Crystal & Space group & Case & Theory & Remark & Result & experiment \\
\hline
ZrSnTe & P4/nmm & (001)-oriented surface & r²SCAN & - & non-dissociative N2 adsorption energy with the r2SCAN functional -0.12 eV & - \\
Cu5Sn7 & I4mm & - & r²SCAN+rVV10 & with most of the surface rearranged & elongation of the Wulff polyhedron 1; degree of flatness of the equilibrium particle shape 1.05; mean surface energy of the equilibrium morphology 0.655 J/m^2; formation energy E_f of 5 nm NPs 0.225 eV per atom; ECS sphericity 0.98 & - \\
ScPdGe & P-62m & - & r²SCAN+rVV10 & - & magnetic moment 0.00 μ_B/atom & - \\
Y2Pd5Ga5 & Pmmm & - & r²SCAN & - & magnetic moment 0.00 μ_B/atom & - \\
La2Mg2Sb3 & C2/m & - & r²SCAN+rVV10 & the magnetic order is undecided & magnetic moment 0.05 μ_B/atom & - \\
Sr3(BO3)As & P6_3/mmc & - & r²SCAN & - & shear modulus of elasticity 41 GPa; modulus of elasticity 100 GPa & - \\
pyrochlore Y2Ir2O7 & - & (111)-oriented surface & r²SCAN & - & specific surface energy 1.45 J/m^2 & - \\
Nd2W3O12 & Pbcn & - & HSE06 & 4f levels left out & theoretical direct band gap 6.16 eV; theoretical energy gap including spin-orbit interaction 6.07 eV & - \\
HfAgGa2 & P4/mmm & - & r²SCAN & - & ΔEf -0.31 eV per atom & - \\
Sr7Mg16CdP16 & Cm & non-spin-polarized & r²SCANh & - & ρ 2.92 g cm⁻³ & - \\
Tb2AgSi3 & Fmmm & - & r²SCAN & 4f moments left out & magnetic moment 0.00 μ_B/atom & - \\
Mg3MoO6 & R3 & (11-20) surface & r²SCAN+rVV10 & - & semilocal electron affinity χ = E_vac − EC 4.94 eV; IE (semilocal DFT) 7.74 eV & - \\
Ho2Ni2In & Cmmm & - & r²SCAN+rVV10 & - & ΔEf -0.58 eV per atom & - \\
SrNi4As2 & R-3m & - & PBEsol & - & average volume per atom 15.2 Å^3/atom & - \\
MgHfO3 & R-3 & - & r²SCAN+rVV10 & - & ρ 7.35 g cm⁻³; ΔE vs. competing phases 69 meV per atom; atomisation energy per atom 6.89 eV per atom & - \\
SrRhPb & Pnma & - & r²SCAN & - & ρ 8.85 g cm⁻³; ΔE vs. competing phases 46 meV per atom; atomisation energy per atom 3.83 eV per atom; density of states at the Fermi energy 0.66 per eV per atom & - \\
Y4Pt3Si & Pm & - & r²SCAN & - & bulk modulus B0 105 GPa & - \\
La4P2I3 & P-3m1 & - & r²SCAN+rVV10 & - & ρ 5.54 g cm⁻³; ΔE vs. competing phases 8 meV per atom; atomisation energy per atom 4.92 eV per atom; density of states at the Fermi energy 0.38 per eV per atom & - \\
SmLuO3 & Pnma & - & r²SCAN & - & average volume per atom 14.0 Å^3/atom & - \\
Ag2SiS3 & P2_1/c & - & r²SCAN+D4 & - & ρ 4.48 g cm⁻³; ΔE vs. competing phases 4 meV per atom & density = 4.3988 g/cm³ (monoclinic, calculated from X-ray cell) \\
MnP-type NiGe & - & elements: metals & PBEsol & another defect is cheaper & E_form of the lowest-energy stoichiometric antisite pair 2.54 eV & - \\
TaNi9Sb2 & P4/mmm & - & r²SCAN, from the Fermi surface & - & direction-averaged plasma frequency 2.33 eV & - \\
monoclinic AlNbO4 & - & - & r²SCAN+rVV10 & - & ΔEf -3.14 eV per atom & - \\
Ta3TeI3Br4 & P3m1 & (0001)-oriented surface & r²SCAN+rVV10 & from the mean of two unlike faces & semilocal electron affinity χ = E_vac − EC 4.22 eV; IE (semilocal DFT) 5.09 eV & - \\
PbIBr2 & C2/m & - & optB86b-vdW & - & magnetic moment 0.00 μ_B/atom & - \\
pyrochlore Sc2Si2O7 & Fd-3m & interstitial Co & r²SCAN, against HSE06's band edges & - & donor ionization energy 1.35 eV; defect acceptor level above the valence band edge 5.02 eV; depth of the defect's deepest level from the nearer band edge 2.69 eV & - \\
Zn7Fe4Sn(PO4)8 & P1 & - & r²SCAN+U & - & average volume per atom 12.3 Å^3/atom & - \\
K8Pb3CdCl16 & C2/m & - & r²SCAN+rVV10 & - & bulk modulus B0 22 GPa & - \\
AgCd2GaTe2S2 & Fmm2 & - & r²SCAN+rVV10 & - & magnetic moment 0.00 μ_B/atom & - \\
Mn2Pd9Tl & P4/mmm & (113)-oriented surface & r²SCAN & - & specific surface energy 1.34 J/m^2 & - \\
La4Al2O & I4/mmm & - & r²SCAN+rVV10 & - & ρ 5.20 g cm⁻³; ΔE vs. competing phases 144 meV per atom; atomisation energy per atom 4.94 eV per atom; density of states at the Fermi energy 0.65 per eV per atom & - \\
GaCr4Te8 & F-43m & - & r²SCAN & - & magnetic moment 0.86 μ_B/atom & - \\